Computed values

In the lab, unstrained ZnSe0.5Te0.5 (alloy, F-43m) shows a band gap of 2.3 eV. We ran GW (G₀W₀@PBE) on ordered ZnSe0.5Te0.5 in P-4m2, No. 115 (+2% uniaxial deformation along [110]) and found that its theoretical smallest direct gap is 1.383 eV.
We ran TPSS on PbBi2HfO6 in Pmm2, No. 25 and found that its theoretical smallest direct gap is 1.256 eV.
When ordered Hg0.5Zn0.5S in P-3m1, No. 164 is calculated with PBEsol+D3(BJ) (remark: doubtful: it relaxed to a cell whose proportions differ from the given one's by over 8%), the theoretical smallest direct gap is 0.318 eV.
When AlNbO4 in P-4m2 is calculated with HSEsol, the theoretical smallest direct gap is 3.543 eV.
We ran DFT (r2SCAN) on Pb3S2Se in P-3m1, No. 164 (+0.75% uniaxial deformation along [11-20]) and found that its theoretical smallest direct gap is 0.535 eV.
When ottemannite Sn2S3 in Pnma is calculated with DFT (r2SCAN), the theoretical smallest direct gap is 0.765 eV.
In experiments on ZnSnAs2 (I-42d) at ambient pressure, the band gap is 0.7 eV. When chalcopyrite zinc tin arsenide in I-42d, No. 122 (3 GPa) is calculated with r2SCANh, the theoretical smallest direct gap is 0.839 eV.
We ran HSEsol on ordered Hf0.5Ti0.5O2 in I-4m2, No. 119 ((001) biaxial strain, ε = +1.6%) and found that its theoretical smallest direct gap is 3.955 eV.
When LaYO3 (lanthanum yttrium oxide) in P3m1, No. 156 ((0001) biaxial strain, ε = +2.4%) is calculated with HSE06@PBE, the theoretical smallest direct gap is 6.053 eV.
We ran HSEsol on CdSn5S6 in Pm, No. 6 ((010) biaxial strain, ε = +0.75%) and found that its theoretical smallest direct gap is 1.216 eV.
We ran DFT-PBE on MgZnSSe in P3m1, No. 156 ((0001) biaxial strain, ε = +2.4%) and found that its theoretical smallest direct gap is 1.958 eV.
We ran r2SCAN+rVV10 on GeC (germanium carbide) in P6_3/mmc, No. 194 and found that its theoretical smallest direct gap is 0.789 eV.
When BiCuSeO in P4/nmm, No. 129 (7.5 GPa) is calculated with DFT (LDA), the theoretical smallest direct gap is 0.622 eV.
We ran PBE+D3 on ordered Ge1.5Si1.5N4 in Pm, No. 6 ((010) biaxial strain, ε = -2%) and found that its theoretical smallest direct gap is 3.841 eV.
We ran DFT-PBEsol on orthorhombic beryllium silicon nitride in Pna2_1, No. 33 and found that its theoretical smallest direct gap is 5.120 eV.
We ran GW (G₀W₀@PBE) on SnPtS4 in P2/m, No. 10 ((100) biaxial strain, ε = +1%) and found that its theoretical smallest direct gap is 1.544 eV.